Simulation summary

Formula & System & Method & Remark & Energy of the transition state less that on the clean surface, both relative to the gas [eV] \\
\hline
reaction Ni(acac)2* → Ni(acac)* + acac* on Ni/Si-terminated NiSi(111) precovered with 2.6 Si per nm² & 1.54 nm² cell, acac: acetylacetonate & RPBE//rev-vdW-DF2 & DFT didn't follow the whole path; it binds differently on the clean surface; the clean surface's value is doubtful; the top lies below the separated reactants or products & 0.31 \\